In4S2Se3Te in Pm, sheet, 1 layer by rVV10 (remark: doubtful) → ionization potential (IP) 5.9 eV
(11$\bar{2}$0)-oriented RbMgSbBr$_{6}$ surface in P312, 10.6 Å film by HSEsol → ionization potential (IP) 7.2 eV